Computed values

PBEsol run on Co2Pt2Ni3Al7 (P4/mmm), on the lattice of Ir2Pt2Ni3Al7 finished: density of states within about 0.4 eV of the Fermi level = 0.479 states/eV per atom
HSE06 run on As2 Pb1 Sb2 Sn1 Zn2 (Fmm2, No. 42) finished: density of states within about 0.4 eV of the Fermi level = 0.089 states/eV per atom
BEEF-vdW run on Ru1 Si1 Zr1 (Pnma, No. 62), [001] axis strained by +2.4%, remaining dimensions unchanged finished: density of states within about 0.4 eV of the Fermi level = 0.550 states/eV per atom
PBEsol+SOC run on UPd2Sn2 (I4/mmm) finished: density of states within about 0.4 eV of the Fermi level = 1.582 states/eV per atom, largest spin moment on one atom = 2.034 μB, largest orbital moment on one atom, in size = 3.404 μB
PBEsol run on Ga2 Ru1 (P4/mmm, No. 123) finished: density of states within about 0.4 eV of the Fermi level = 0.385 states/eV per atom, shear modulus (Hill average) = 72.75 GPa, Young's modulus (Hill average) = 187.2 GPa, highest zone-centre vibration of the computed cell = 321.3 cm⁻¹, Poisson's ratio (Hill average) = 0.287, longitudinal speed of sound in a polycrystal = 5.501 km/s
PBEsol run on orthorhombic TiNiSi, under +3.6% shear between [010] and [001] finished: density of states within about 0.4 eV of the Fermi level = 0.534 states/eV per atom, energy relative to the unstrained cell = 6.362 meV/atom, shear stress = 4.417 GPa
MGGAC run on Al5 As3 P4 Sb2 (R3m, No. 160) finished: density of states within about 0.4 eV of the Fermi level = 0.305 states/eV per atom
optPBE-vdW run on Ag6 Al5 Ti1 (Cmmm, No. 65) finished: density of states within about 0.4 eV of the Fermi level = 0.459 states/eV per atom
PBEsol+D3 run on I2 O1 (I41/amd, No. 141), under 0.5 GPa pressure finished: density of states within about 0.4 eV of the Fermi level = 0.700 states/eV per atom
r2SCAN run on Ag2BiAsSe4 (Imma), at 2 GPa finished: density of states within about 0.4 eV of the Fermi level = 0.115 states/eV per atom
SG4 run on Pt3AuPd2Cu6 (I4mm), +1.5% biaxial strain in the (100) plane (remark: doubtful: the average over energy may be far from the value at the Fermi level itself, and can even change the other way) finished: density of states within about 0.4 eV of the Fermi level = 0.844 states/eV per atom
optB86b-vdW run on ordered Pt5Al0.5Ga0.5As (I4/mmm, No. 139) finished: density of states within about 0.4 eV of the Fermi level = 0.235 states/eV per atom